Relaxed structures from a DFT study of these cases:
- a layer of atomic F on the Co/Si-terminated CoSi2(110) surface; 4.9 F atoms/nm²
- subsurface interstitial F under the Co/Si-terminated CoSi2(110) surface
- inward diffusion of F at the Co/Si-terminated CoSi2(110) surface
- outward diffusion of F at the Co/Si-terminated CoSi2(110) surface
- the transition state for diffusion of F into the Co/Si-terminated CoSi2(110) surface

They can include metastable forms, forms that only their symmetry keeps from distorting, and reference structures, such as a clean host or a free molecule. Many lattices were held, and may come from another functional. Learned potentials proposed many of the starting structures, and made any amorphous part.

A slab (24 Co, 4 F and 48 Si atoms), relaxed in rev-vdW-DF2 with the first 24 atoms held:
76
Lattice="9.2596 0 0 -3.0865 8.73 0 0 0 23" pbc="T T F"
Si 0.772 1.091 5.5
Co 3.086 1.091 5.5
Si 5.401 1.091 5.5
Co 0 3.274 5.5
Si 2.315 3.274 5.5
Si 6.945 3.274 5.5
Si -0.772 5.456 5.5
Si 3.858 5.456 5.5
Co 6.173 5.456 5.5
Si 0.772 7.639 5.5
Co 3.086 7.639 5.5
Si 5.402 7.639 5.5
Co 0 0 7.39
Si 2.315 0 7.39
Si 6.945 0 7.39
Si -0.772 2.183 7.39
Si 3.858 2.183 7.39
Co 6.173 2.183 7.39
Si 0.772 4.365 7.39
Co 3.087 4.365 7.39
Si 5.401 4.365 7.39
Si -2.315 6.548 7.39
Co 0 6.548 7.39
Si 2.315 6.548 7.39
Si 0.774 1.094 9.275
Co 3.087 1.092 9.294
Si 5.4 1.088 9.275
Co -0.001 3.273 9.294
Si 2.312 3.271 9.275
Si 6.946 3.277 9.275
Si -0.773 5.453 9.275
Si 3.86 5.459 9.275
Co 6.174 5.457 9.294
Si 0.773 7.642 9.275
Co 3.086 7.638 9.294
Si 5.399 7.636 9.275
Co 0 0 11.158
Si 2.317 0.003 11.181
Si -0.772 2.182 11.183
Si 3.858 2.182 11.183
Co 6.173 2.182 11.158
Si 0.77 4.362 11.181
Co 3.086 4.365 11.158
Si 5.403 4.368 11.181
Si -2.315 6.547 11.183
Co 0 6.547 11.158
Si 2.315 6.547 11.183
Si 3.856 8.727 11.181
Si 0.773 1.1 13.051
Co 3.091 1.098 13.108
Si 5.393 1.085 13.051
Co -0.005 3.266 13.107
Si 2.312 3.264 13.051
Si 6.952 3.279 13.051
Si -0.78 5.45 13.05
Si 3.86 5.465 13.051
Co 6.178 5.463 13.108
Si 0.779 7.644 13.051
Co 3.081 7.631 13.107
Si 5.399 7.629 13.05
Si 7.024 0.112 14.823
Co 6.172 2.182 14.845
Si 5.321 4.251 14.822
Co 3.086 4.364 14.845
Si 0.851 4.477 14.823
Co -0.001 6.546 14.845
Si -0.853 8.615 14.821
Co 6.172 8.729 14.845
Si 3.864 2.191 14.986
Si 8.48 2.172 14.984
Si 2.307 6.537 14.984
Si -2.309 6.556 14.987
F 3.476 1.646 16.504
F -0.392 2.719 16.501
F 6.564 6.01 16.504
F 2.694 7.084 16.502

A slab (24 Co, 4 F and 48 Si atoms), relaxed in rev-vdW-DF2 with the first 24 atoms held:
76
Lattice="9.2596 0 0 -3.0865 8.73 0 0 0 23" pbc="T T F"
Si 0.772 1.091 5.5
Co 3.086 1.091 5.5
Si 5.401 1.091 5.5
Co 0 3.274 5.5
Si 2.315 3.274 5.5
Si 6.945 3.274 5.5
Si -0.772 5.456 5.5
Si 3.858 5.456 5.5
Co 6.173 5.456 5.5
Si 0.772 7.639 5.5
Co 3.086 7.639 5.5
Si 5.402 7.639 5.5
Co 0 0 7.39
Si 2.315 0 7.39
Si 6.945 0 7.39
Si -0.772 2.183 7.39
Si 3.858 2.183 7.39
Co 6.173 2.183 7.39
Si 0.772 4.365 7.39
Co 3.087 4.365 7.39
Si 5.401 4.365 7.39
Si -2.315 6.548 7.39
Co 0 6.548 7.39
Si 2.315 6.548 7.39
Si 0.776 1.098 9.275
Co 3.088 1.094 9.292
Si 5.403 1.094 9.281
Co 0.002 3.276 9.292
Si 2.317 3.277 9.281
Si 6.949 3.28 9.275
Si -0.77 5.459 9.281
Si 3.863 5.463 9.275
Co 6.175 5.459 9.292
Si 0.776 7.645 9.275
Co 3.088 7.641 9.292
Si 5.403 7.642 9.281
Co 0.009 0.013 11.166
Si 2.321 0.009 11.19
Si 6.948 0.004 11.172
Si -0.765 2.191 11.19
Si 3.861 2.187 11.172
Co 6.182 2.196 11.166
Si 0.775 4.369 11.172
Co 3.096 4.378 11.166
Si 5.408 4.374 11.19
Si -2.312 6.552 11.172
Co 0.009 6.561 11.166
Si 2.321 6.556 11.19
Si 5.391 1.077 13.021
Si 2.304 3.259 13.021
Si -0.782 5.441 13.022
Si 5.391 7.624 13.021
Si 0.776 1.098 13.092
Co 3.09 1.096 13.108
Co 0.003 3.278 13.108
Si 6.949 3.28 13.092
Si 3.863 5.463 13.092
Co 6.176 5.461 13.108
Si 0.776 7.645 13.092
Co 3.09 7.643 13.108
Si 6.993 0.068 14.889
Co 6.127 2.117 14.852
Si 8.443 2.118 14.896
Si 3.906 2.25 14.889
Co 3.04 4.299 14.852
Si 5.356 4.301 14.896
Si 0.82 4.433 14.889
Co -0.046 6.482 14.852
Si 2.27 6.483 14.896
Si -2.267 6.615 14.889
Si -0.817 8.666 14.896
Co 6.127 8.664 14.852
F 2.637 0.455 16.432
F -0.449 2.637 16.432
F 5.724 4.82 16.432
F 2.638 7.003 16.432

A slab (24 Co, 4 F and 48 Si atoms), relaxed in rev-vdW-DF2 with the first 24 atoms held:
76
Lattice="9.2596 0 0 -3.0865 8.73 0 0 0 23" pbc="T T F"
Si 0.772 1.091 5.5
Co 3.086 1.091 5.5
Si 5.401 1.091 5.5
Co 0 3.274 5.5
Si 2.315 3.274 5.5
Si 6.945 3.274 5.5
Si -0.772 5.456 5.5
Si 3.858 5.456 5.5
Co 6.173 5.456 5.5
Si 0.772 7.639 5.5
Co 3.086 7.639 5.5
Si 5.402 7.639 5.5
Co 0 0 7.39
Si 2.315 0 7.39
Si 6.945 0 7.39
Si -0.772 2.183 7.39
Si 3.858 2.183 7.39
Co 6.173 2.183 7.39
Si 0.772 4.365 7.39
Co 3.087 4.365 7.39
Si 5.401 4.365 7.39
Si -2.315 6.548 7.39
Co 0 6.548 7.39
Si 2.315 6.548 7.39
Si 0.774 1.092 9.278
Co 3.087 1.093 9.297
Si 5.399 1.088 9.277
Co 0.002 3.274 9.294
Si 2.312 3.271 9.277
Si 6.952 3.283 9.271
Si -0.77 5.459 9.278
Si 3.864 5.466 9.271
Co 6.175 5.46 9.289
Si 0.772 7.641 9.278
Co 3.086 7.641 9.294
Si 5.403 7.641 9.278
Co 6.189 2.183 11.149
Co 3.081 4.381 11.149
Si 2.331 0.023 11.204
Si -0.762 2.182 11.187
Si 3.865 2.193 11.173
Si 0.766 4.371 11.177
Si 5.395 4.356 11.166
Si 6.938 6.538 11.182
Co -0.007 6.56 11.17
Si 2.311 6.557 11.187
Co -3.072 8.728 11.17
Si 3.865 8.727 11.177
Si 5.401 1.08 13.02
Si 2.303 3.27 13.02
Si -0.787 5.447 13.046
Si 5.397 7.622 13.046
Si 0.79 1.094 13.076
Co 3.124 1.145 13.128
Co 0.002 3.269 13.112
Si 6.962 3.271 13.063
Co 6.141 5.411 13.094
Si 3.849 5.472 13.063
Co 3.081 7.639 13.112
Si 0.767 7.658 13.076
Co 6.172 2.123 14.806
Co 3.03 4.344 14.806
Si -2.286 6.59 14.812
Si -0.816 8.669 14.837
Si 7.049 0.07 14.853
Si 5.33 4.265 14.927
Si 0.802 4.488 14.853
Co -0.048 6.551 14.887
Co -3.068 8.686 14.887
Si 8.489 2.123 14.951
Si 2.259 6.529 14.951
Si 3.887 2.225 15.057
F 5.736 4.839 16.434
F -0.538 2.754 16.469
F 2.776 6.958 16.469
F 3.502 1.678 16.576

A slab (24 Co, 4 F and 48 Si atoms), relaxed in rev-vdW-DF2 with the first 24 atoms held:
76
Lattice="9.2596 0 0 -3.0865 8.73 0 0 0 23" pbc="T T F"
Si 0.772 1.091 5.5
Co 3.086 1.091 5.5
Si 5.401 1.091 5.5
Co 0 3.274 5.5
Si 2.315 3.274 5.5
Si 6.945 3.274 5.5
Si -0.772 5.456 5.5
Si 3.858 5.456 5.5
Co 6.173 5.456 5.5
Si 0.772 7.639 5.5
Co 3.086 7.639 5.5
Si 5.402 7.639 5.5
Co 0 0 7.39
Si 2.315 0 7.39
Si 6.945 0 7.39
Si -0.772 2.183 7.39
Si 3.858 2.183 7.39
Co 6.173 2.183 7.39
Si 0.772 4.365 7.39
Co 3.087 4.365 7.39
Si 5.401 4.365 7.39
Si -2.315 6.548 7.39
Co 0 6.548 7.39
Si 2.315 6.548 7.39
Si 0.775 1.089 9.278
Co 3.089 1.098 9.274
Si 5.404 1.095 9.28
Co 0.008 3.266 9.3
Si 2.317 3.283 9.28
Si 6.953 3.278 9.278
Si -0.769 5.448 9.282
Si 3.859 5.469 9.277
Co 6.173 5.454 9.287
Si 0.769 7.64 9.279
Co 3.079 7.645 9.314
Si 5.394 7.631 9.272
Si 3.879 2.225 11.121
Si -0.78 8.71 11.138
Si -0.762 2.175 11.194
Co 6.198 2.188 11.165
Si 0.758 4.354 11.194
Co 3.079 4.41 11.167
Si 5.399 4.366 11.178
Co 0.002 6.533 11.173
Si 6.938 6.519 11.184
Si 2.324 6.585 11.237
Si 3.858 8.722 11.207
Co 6.17 8.71 11.159
Co 3.107 1.115 12.944
Si 5.38 1.089 13.009
Si 2.29 3.252 13.001
Si 0.807 1.079 13.058
Co -0.035 3.249 13.143
Si 6.911 3.222 13.14
Si -0.787 5.448 13.069
Co 6.147 5.399 13.119
Si 3.827 5.467 13.111
Si 5.437 7.608 13.051
Si 0.751 7.671 13.069
Co 3.115 7.687 13.216
Co 2.974 4.261 14.846
Si -2.262 6.615 14.827
Si 2.37 0.052 14.917
Co 6.01 2.058 14.897
Si 8.436 2.099 14.944
Si 3.715 2.166 14.934
Si 5.29 4.22 14.875
Si 0.756 4.494 14.864
Si 2.253 6.501 14.938
Co -0.023 6.59 14.903
Co -3.005 8.716 14.892
Si 4.054 8.702 14.978
F 6.189 0.443 16.318
F -0.71 2.797 16.448
F 5.679 4.725 16.402
F 2.932 6.537 16.452

A slab (24 Co, 4 F and 48 Si atoms), relaxed in rev-vdW-DF2 with the first 24 atoms held:
76
Lattice="9.2596 0 0 -3.0865 8.73 0 0 0 23" pbc="T T F"
Si 0.772 1.091 5.5
Co 3.086 1.091 5.5
Si 5.401 1.091 5.5
Co 0 3.274 5.5
Si 2.315 3.274 5.5
Si 6.945 3.274 5.5
Si -0.772 5.456 5.5
Si 3.858 5.456 5.5
Co 6.173 5.456 5.5
Si 0.772 7.639 5.5
Co 3.086 7.639 5.5
Si 5.402 7.639 5.5
Co 0 0 7.39
Si 2.315 0 7.39
Si 6.945 0 7.39
Si -0.772 2.183 7.39
Si 3.858 2.183 7.39
Co 6.173 2.183 7.39
Si 0.772 4.365 7.39
Co 3.087 4.365 7.39
Si 5.401 4.365 7.39
Si -2.315 6.548 7.39
Co 0 6.548 7.39
Si 2.315 6.548 7.39
Si 0.796 1.107 9.255
Co 3.114 1.115 9.282
Si 5.398 1.123 9.267
Co 0.013 3.278 9.301
Si 2.327 3.304 9.307
Si 6.953 3.263 9.305
Co 6.166 5.441 9.307
Si -0.768 5.451 9.279
Si 3.862 5.455 9.268
Si 0.759 7.641 9.257
Co 3.086 7.645 9.342
Si 5.441 7.627 9.277
Si 7.056 0.129 10.973
Si 2.355 0.002 11.142
Si 3.866 2.256 11.135
Si 2.23 6.509 11.131
Co 0.086 0.007 11.152
Si -0.72 2.199 11.215
Co 6.203 2.154 11.236
Si 0.762 4.341 11.213
Co 3.104 4.445 11.212
Si 5.434 4.363 11.223
Co -0.017 6.541 11.175
Si 6.94 6.501 11.183
F 4.014 7.931 12.672
Co 3.059 1.139 12.962
Si 5.271 1.141 13.042
Si 0.782 1.099 13.129
Si 2.321 3.272 13.079
Si -0.757 5.468 13.09
Si 5.767 7.609 13.115
Si 0.787 7.676 13.063
Si 6.935 3.198 13.208
Co -0.028 3.253 13.171
Si 3.867 5.347 13.191
Co 6.175 5.402 13.199
Co 2.687 7.097 14.3
Si 2.4 0.052 14.918
Co 6.05 1.883 14.913
Si 0.793 4.443 14.853
Co 0.134 6.603 14.922
Si 8.408 2.04 14.978
Si 3.754 2.189 15.039
Si 5.371 4.152 14.996
Co 3.043 4.352 14.972
Si -2.091 6.56 14.96
Co -3.011 8.626 14.979
Si 4.029 8.641 15.332
Si 2.024 6.087 16.116
F -0.475 2.852 16.398
F 5.934 4.575 16.495
F 2.169 6.319 17.71

A slab (24 Co, 4 F and 48 Si atoms), relaxed in rev-vdW-DF2 with the first 24 atoms held:
76
Lattice="9.2596 0 0 -3.0865 8.73 0 0 0 23" pbc="T T F"
Si 0.772 1.091 5.5
Co 3.086 1.091 5.5
Si 5.401 1.091 5.5
Co 0 3.274 5.5
Si 2.315 3.274 5.5
Si 6.945 3.274 5.5
Si -0.772 5.456 5.5
Si 3.858 5.456 5.5
Co 6.173 5.456 5.5
Si 0.772 7.639 5.5
Co 3.086 7.639 5.5
Si 5.402 7.639 5.5
Co 0 0 7.39
Si 2.315 0 7.39
Si 6.945 0 7.39
Si -0.772 2.183 7.39
Si 3.858 2.183 7.39
Co 6.173 2.183 7.39
Si 0.772 4.365 7.39
Co 3.087 4.365 7.39
Si 5.401 4.365 7.39
Si -2.315 6.548 7.39
Co 0 6.548 7.39
Si 2.315 6.548 7.39
Si 0.772 1.088 9.288
Co 3.087 1.093 9.269
Si 5.403 1.093 9.285
Co 0.013 3.275 9.302
Si 2.318 3.275 9.278
Si 6.956 3.279 9.286
Si -0.775 5.448 9.277
Si 3.862 5.466 9.28
Co 6.172 5.453 9.286
Si 0.764 7.638 9.285
Co 3.072 7.638 9.285
Si 5.389 7.631 9.28
Si 3.878 2.21 11.127
Si -0.786 8.706 11.14
Si -0.741 2.203 11.206
Co 6.19 2.204 11.17
Si 0.763 4.35 11.217
Co 3.084 4.39 11.164
Si 5.402 4.369 11.194
Co -0.014 6.524 11.172
Si 6.933 6.521 11.189
Si 2.303 6.553 11.192
Si 3.833 8.708 11.177
Co 6.17 8.702 11.167
Co 3.083 1.105 12.945
Si 2.309 3.239 13.013
Si 0.827 1.068 13.104
Si 5.314 1.1 13.052
Si 3.84 5.439 13.123
Co 6.155 5.423 13.129
Si -0.775 5.459 13.088
Co 3.056 7.588 13.124
Si 5.437 7.571 13.091
Si 0.75 7.664 13.076
Co 0.015 3.295 13.201
Si 6.928 3.29 13.165
F 7.71 1.052 13.332
Si 7.113 0.119 14.815
Si -2.25 6.606 14.842
Si 2.412 0.078 14.949
Co 2.992 4.242 14.862
Si 5.3 4.294 14.939
Si 0.782 4.538 14.916
Si 2.288 6.498 14.947
Co -0.024 6.615 14.927
Si 3.786 2.122 14.97
Co 6.032 2.147 14.964
Co -2.935 8.71 15.012
Si -0.77 2.213 15.188
F 5.61 4.92 16.449
F 2.881 6.959 16.427
F -0.509 2.832 16.7

A slab (24 Co, 4 F and 48 Si atoms), relaxed in rev-vdW-DF2 with the first 24 atoms held:
76
Lattice="9.2596 0 0 -3.0865 8.73 0 0 0 23" pbc="T T F"
Si 0.772 1.091 5.5
Co 3.086 1.091 5.5
Si 5.401 1.091 5.5
Co 0 3.274 5.5
Si 2.315 3.274 5.5
Si 6.945 3.274 5.5
Si -0.772 5.456 5.5
Si 3.858 5.456 5.5
Co 6.173 5.456 5.5
Si 0.772 7.639 5.5
Co 3.086 7.639 5.5
Si 5.402 7.639 5.5
Co 0 0 7.39
Si 2.315 0 7.39
Si 6.945 0 7.39
Si -0.772 2.183 7.39
Si 3.858 2.183 7.39
Co 6.173 2.183 7.39
Si 0.772 4.365 7.39
Co 3.087 4.365 7.39
Si 5.401 4.365 7.39
Si -2.315 6.548 7.39
Co 0 6.548 7.39
Si 2.315 6.548 7.39
Si 0.772 1.085 9.278
Co 3.087 1.091 9.266
Si 5.409 1.105 9.292
Co 0.006 3.258 9.29
Si 2.325 3.281 9.292
Si 6.948 3.272 9.292
Si -0.775 5.436 9.272
Si 3.859 5.464 9.287
Co 6.174 5.455 9.28
Si 0.776 7.643 9.271
Si 5.395 7.629 9.272
Co 3.088 7.655 9.308
Si 3.874 2.194 11.127
Co 0.008 6.522 11.137
Si -0.813 8.688 11.114
Si -0.768 2.193 11.208
Co 6.186 2.202 11.206
Si 0.78 4.323 11.186
Co 3.137 4.375 11.191
Si 5.438 4.396 11.207
Si -2.312 6.55 11.164
Si 2.346 6.571 11.204
Si 3.818 8.719 11.245
Co 6.125 8.725 11.162
Co 3.055 1.055 12.921
Si 5.343 1.082 13.048
Si 0.726 7.686 13.023
Si 0.764 1.089 13.059
Si 2.377 3.169 13.062
Si 6.928 3.304 13.132
Si -0.782 5.473 13.073
Co 6.227 5.522 13.119
Si 5.367 7.666 13.073
Co -0.03 3.244 13.151
Si 3.946 5.431 13.166
Co 3.075 7.634 13.254
F 1.611 5.426 13.359
Si 1.024 4.487 14.809
Si -2.175 6.733 14.825
Si 2.265 0.04 14.932
Co 9.215 0.049 14.889
Si 6.945 0.209 14.931
Co 5.918 2.227 14.893
Co 0.068 6.664 14.943
Si 3.703 1.886 15.045
Si 8.334 2.214 14.969
Co 3.337 4.091 14.982
Si 5.546 4.472 15.021
Si 2.564 6.388 15.275
F -0.613 2.872 16.454
F 6.144 5.09 16.462
F 3.036 6.803 16.793

A slab (24 Co, 4 F and 48 Si atoms), relaxed in rev-vdW-DF2 with the first 24 atoms held:
76
Lattice="9.2596 0 0 -3.0865 8.73 0 0 0 23" pbc="T T F"
Si 0.772 1.091 5.5
Co 3.086 1.091 5.5
Si 5.401 1.091 5.5
Co 0 3.274 5.5
Si 2.315 3.274 5.5
Si 6.945 3.274 5.5
Si -0.772 5.456 5.5
Si 3.858 5.456 5.5
Co 6.173 5.456 5.5
Si 0.772 7.639 5.5
Co 3.086 7.639 5.5
Si 5.402 7.639 5.5
Co 0 0 7.39
Si 2.315 0 7.39
Si 6.945 0 7.39
Si -0.772 2.183 7.39
Si 3.858 2.183 7.39
Co 6.173 2.183 7.39
Si 0.772 4.365 7.39
Co 3.087 4.365 7.39
Si 5.401 4.365 7.39
Si -2.315 6.548 7.39
Co 0 6.548 7.39
Si 2.315 6.548 7.39
Si 2.301 3.243 9.236
Si 0.743 7.65 9.243
Si 0.731 1.06 9.324
Co 3.067 1.067 9.267
Si 5.408 1.109 9.272
Co 0.003 3.257 9.306
Si 6.957 3.288 9.268
Si 3.89 5.439 9.26
Si -0.761 5.453 9.295
Co 6.186 5.489 9.313
Si 5.417 7.667 9.31
Co 3.101 7.66 9.363
Si 2.197 6.393 10.916
Si 3.911 2.175 11.071
Co 3.115 4.279 11.104
Si -0.846 8.71 11.131
Si 6.92 0.061 11.247
Si -0.747 2.197 11.234
Co 6.215 2.239 11.167
Si 0.765 4.314 11.203
Si 5.452 4.397 11.19
Co 0.019 6.546 11.187
Si 6.937 6.534 11.251
Co 6.097 8.695 11.307
F 2.983 6.435 12.699
Co 3.016 1.18 12.882
Si 5.301 1.152 12.95
Si 0.679 7.794 13.007
Si 2.308 3.291 13.073
Si -0.703 5.497 13.114
Si 0.763 1.091 13.193
Co 0.013 3.305 13.192
Si 6.969 3.26 13.154
Si 4.057 5.046 13.172
Co 6.205 5.478 13.247
Si 5.383 7.727 13.338
Co 2.954 7.974 13.931
Co 6.153 1.9 14.816
Si 2.485 0.135 14.948
Si 3.876 2.116 14.948
Si 0.932 4.558 14.851
Si -2.033 6.681 14.892
Co 0.246 6.706 14.871
Si 8.478 2.187 15.029
Co 3.164 4.256 14.968
Co 0.232 0.007 15.124
Si 5.509 4.104 15.107
Si 7.32 0.089 15.496
Si 2.498 6.392 15.562
F -0.414 2.944 16.467
F 6.031 4.65 16.57
F 2.651 6.658 17.171

A slab (24 Co, 4 F and 48 Si atoms), relaxed in rev-vdW-DF2 with the first 24 atoms held:
76
Lattice="9.2596 0 0 -3.0865 8.73 0 0 0 23" pbc="T T F"
Si 0.772 1.091 5.5
Co 3.086 1.091 5.5
Si 5.401 1.091 5.5
Co 0 3.274 5.5
Si 2.315 3.274 5.5
Si 6.945 3.274 5.5
Si -0.772 5.456 5.5
Si 3.858 5.456 5.5
Co 6.173 5.456 5.5
Si 0.772 7.639 5.5
Co 3.086 7.639 5.5
Si 5.402 7.639 5.5
Co 0 0 7.39
Si 2.315 0 7.39
Si 6.945 0 7.39
Si -0.772 2.183 7.39
Si 3.858 2.183 7.39
Co 6.173 2.183 7.39
Si 0.772 4.365 7.39
Co 3.087 4.365 7.39
Si 5.401 4.365 7.39
Si -2.315 6.548 7.39
Co 0 6.548 7.39
Si 2.315 6.548 7.39
Si 0.808 1.058 9.225
Si 6.933 3.298 9.235
Co 3.078 1.073 9.281
Si 5.38 1.09 9.265
Co 0.02 3.296 9.332
Si 2.334 3.293 9.271
Si -0.768 5.484 9.305
Si 3.866 5.47 9.295
Co 6.184 5.476 9.323
Si 0.748 7.6 9.331
Co 3.064 7.644 9.299
Si 5.385 7.637 9.292
Si 8.502 2.032 10.915
Co 6.09 2.19 11.081
Si 3.857 2.272 11.083
Si -0.788 8.665 11.143
Co 9.235 0.002 11.175
Si 0.794 4.374 11.2
Co 3.062 4.449 11.189
Si 2.304 6.61 11.226
Si 3.809 8.724 11.183
Si 5.369 4.437 11.265
Co -0.023 6.47 11.314
Si 6.92 6.523 11.268
F 7.633 2.897 12.246
Co 3.098 1.145 12.869
Si 0.818 1.194 12.968
Si 2.264 3.265 12.971
Si 5.352 1.174 13.074
Si 5.413 7.711 13.108
Si 3.846 5.496 13.157
Si 0.772 7.735 13.151
Co 3.102 7.694 13.165
Si -0.615 5.488 13.339
Co 6.199 5.5 13.291
Si 7.226 3.611 13.987
Co 0.246 3.236 14.175
Si 7.035 0.234 14.802
Co 0.036 0.342 14.848
Co 2.814 4.313 14.819
Si 2.337 0.255 14.9
Si 3.728 2.226 14.923
Si -2.268 6.926 14.884
Co 5.978 2.188 15.009
Si 2.318 6.616 15.021
Si 5.101 4.388 15.077
Co -0.05 6.841 15.083
Si 0.746 4.84 15.562
Si 8.244 2.164 15.728
F 2.976 7.232 16.432
F 5.365 5.072 16.552
F 8.272 2.5 17.321

A slab (24 Co, 4 F and 48 Si atoms), relaxed in rev-vdW-DF2 with the first 24 atoms held:
76
Lattice="9.2596 0 0 -3.0865 8.73 0 0 0 23" pbc="T T F"
Si 0.772 1.091 5.5
Co 3.086 1.091 5.5
Si 5.401 1.091 5.5
Co 0 3.274 5.5
Si 2.315 3.274 5.5
Si 6.945 3.274 5.5
Si -0.772 5.456 5.5
Si 3.858 5.456 5.5
Co 6.173 5.456 5.5
Si 0.772 7.639 5.5
Co 3.086 7.639 5.5
Si 5.402 7.639 5.5
Co 0 0 7.39
Si 2.315 0 7.39
Si 6.945 0 7.39
Si -0.772 2.183 7.39
Si 3.858 2.183 7.39
Co 6.173 2.183 7.39
Si 0.772 4.365 7.39
Co 3.087 4.365 7.39
Si 5.401 4.365 7.39
Si -2.315 6.548 7.39
Co 0 6.548 7.39
Si 2.315 6.548 7.39
Co 3.084 1.088 9.185
Si 0.754 1.117 9.275
Si 5.424 1.073 9.27
Co -0.001 3.288 9.321
Si 2.291 3.289 9.27
Si 6.944 3.272 9.299
Si -0.754 5.479 9.325
Si 3.857 5.455 9.299
Co 6.184 5.472 9.299
Si 0.802 7.63 9.275
Co 3.101 7.643 9.321
Si 5.418 7.663 9.326
Si 3.991 2.369 10.9
Si -0.889 8.563 10.936
Si -0.78 2.208 11.227
Co 6.159 2.176 11.218
Co 3.085 4.35 11.218
Si 0.751 4.375 11.224
Si 5.435 4.412 11.2
Si 2.342 6.548 11.227
Si 6.918 6.51 11.223
Si 3.875 8.714 11.224
Co 0.035 0.037 11.255
Co 0.024 6.592 11.255
F 3.105 1.117 11.854
Si 5.493 1.056 13.127
Si 2.251 3.348 13.127
Co 6.155 5.431 13.128
Si -0.798 5.456 13.11
Si 5.41 7.614 13.11
Si 0.75 1.123 13.224
Co -0.036 3.284 13.169
Si 6.934 3.258 13.161
Si 3.847 5.441 13.161
Si 0.81 7.629 13.223
Co 3.109 7.609 13.168
Co 3.503 1.681 14.159
Si 7.054 0.054 14.939
Si 5.359 4.305 14.933
Si 0.786 4.486 14.939
Si -0.778 8.72 14.894
Co 6.079 2.098 14.965
Si 8.392 2.14 15.011
Co 3.039 4.248 14.964
Si 2.307 6.442 15.01
Co -0.065 6.539 14.957
Si 6.942 6.544 14.972
Co 6.187 8.665 14.957
Si 4.143 2.586 16.066
F 6.107 5.365 16.241
F -0.428 2.674 16.522
F 2.667 7.035 16.521

A slab (24 Co, 4 F and 48 Si atoms), relaxed in rev-vdW-DF2 with the first 24 atoms held:
76
Lattice="9.2596 0 0 -3.0865 8.73 0 0 0 23" pbc="T T F"
Si 0.772 1.091 5.5
Co 3.086 1.091 5.5
Si 5.401 1.091 5.5
Co 0 3.274 5.5
Si 2.315 3.274 5.5
Si 6.945 3.274 5.5
Si -0.772 5.456 5.5
Si 3.858 5.456 5.5
Co 6.173 5.456 5.5
Si 0.772 7.639 5.5
Co 3.086 7.639 5.5
Si 5.402 7.639 5.5
Co 0 0 7.39
Si 2.315 0 7.39
Si 6.945 0 7.39
Si -0.772 2.183 7.39
Si 3.858 2.183 7.39
Co 6.173 2.183 7.39
Si 0.772 4.365 7.39
Co 3.087 4.365 7.39
Si 5.401 4.365 7.39
Si -2.315 6.548 7.39
Co 0 6.548 7.39
Si 2.315 6.548 7.39
Si 7.014 3.281 9.249
Si 5.432 1.037 9.267
Si 0.787 1.058 9.288
Co 3.109 1.105 9.279
Co 0.028 3.253 9.311
Si 2.304 3.33 9.261
Co 6.175 5.442 9.308
Si -0.764 5.453 9.29
Si 3.823 5.459 9.255
Si 0.774 7.638 9.286
Co 3.102 7.623 9.303
Si 5.429 7.64 9.288
Si 3.387 2.202 11.146
F 4.968 3.098 11.135
Co 6.512 1.982 11.184
Si 0.67 4.335 11.244
Co 2.892 4.542 11.215
Si 5.206 4.888 11.222
Si -2.243 6.53 11.209
Co 0.021 6.526 11.211
Si 3.955 8.598 11.241
Co -3.004 8.663 11.215
Si -0.741 8.668 11.172
Si -0.585 2.131 11.269
Si 2.301 6.678 11.257
Si 5.42 1.018 13.033
Co 3.143 1.122 12.996
Si 2.312 3.277 13.102
Si -0.764 5.443 13.14
Si 5.446 7.622 13.143
Si 0.773 7.662 13.142
Si 0.843 1.055 13.151
Si 7.015 3.231 13.175
Co 0.042 3.26 13.24
Si 3.802 5.435 13.23
Co 6.156 5.399 13.152
Co 3.124 7.608 13.237
Co 6.093 2.031 14.88
Si 5.335 4.204 14.931
Si -2.257 6.596 14.889
Si 7.101 0.035 14.967
Si 2.394 0.07 14.991
Si 8.451 2.117 15.029
Co 3.013 4.211 14.957
Si 0.784 4.501 14.991
Si 2.283 6.487 15.041
Co -0.019 6.593 14.965
Co -3.006 8.709 14.978
Si 3.828 2.082 15.067
F 5.692 4.75 16.457
F -0.669 2.761 16.551
F 2.839 6.841 16.562

A slab (24 Co, 4 F and 48 Si atoms), relaxed in rev-vdW-DF2 with the first 24 atoms held:
76
Lattice="9.2596 0 0 -3.0865 8.73 0 0 0 23" pbc="T T F"
Si 0.772 1.091 5.5
Co 3.086 1.091 5.5
Si 5.401 1.091 5.5
Co 0 3.274 5.5
Si 2.315 3.274 5.5
Si 6.945 3.274 5.5
Si -0.772 5.456 5.5
Si 3.858 5.456 5.5
Co 6.173 5.456 5.5
Si 0.772 7.639 5.5
Co 3.086 7.639 5.5
Si 5.402 7.639 5.5
Co 0 0 7.39
Si 2.315 0 7.39
Si 6.945 0 7.39
Si -0.772 2.183 7.39
Si 3.858 2.183 7.39
Co 6.173 2.183 7.39
Si 0.772 4.365 7.39
Co 3.087 4.365 7.39
Si 5.401 4.365 7.39
Si -2.315 6.548 7.39
Co 0 6.548 7.39
Si 2.315 6.548 7.39
Si 5.371 1.131 9.244
Si 0.794 1.096 9.27
Co 3.098 1.103 9.281
Co -0.003 3.271 9.301
Si 2.314 3.285 9.287
Si 6.943 3.261 9.321
Si 3.867 5.449 9.262
Co 6.175 5.435 9.312
Si -0.77 5.459 9.297
Si 0.765 7.638 9.261
Co 3.085 7.626 9.33
Si 5.437 7.629 9.267
Si 6.921 0.139 10.94
Co 0.105 0.043 11.116
Si 3.874 2.233 11.144
Si 2.343 0.002 11.168
Si -0.737 2.212 11.209
Si 0.765 4.342 11.201
Co 3.089 4.412 11.161
Si 5.432 4.365 11.224
Si -2.284 6.519 11.218
Co 0.037 6.542 11.17
Si 2.308 6.559 11.239
Co 6.193 2.156 11.255
F 4.745 8.1 12.318
Co 3.142 1.122 12.997
Si 0.781 7.661 13.044
Si 5.391 0.946 13.064
Si 0.825 1.056 13.148
Si 2.307 3.232 13.051
Si 3.816 5.344 13.091
Si -0.767 5.47 13.073
Si 6.921 3.217 13.197
Co -0.029 3.251 13.176
Co 6.169 5.419 13.198
Si 5.063 7.233 13.925
Co 2.762 7.127 14.182
Si 0.797 4.471 14.829
Si 2.377 0.075 14.946
Co 6.016 1.947 14.9
Co 3.028 4.363 14.914
Si -2.036 6.632 14.883
Co 0.159 6.631 14.903
Si 8.396 2.072 14.973
Si 3.741 2.227 15.033
Si 5.338 4.18 14.969
Co -3.016 8.694 15.038
Si 7.012 0.012 15.368
Si 2.071 6.149 16.037
F -0.627 2.852 16.427
F 5.929 4.639 16.446
F 2.302 6.366 17.625
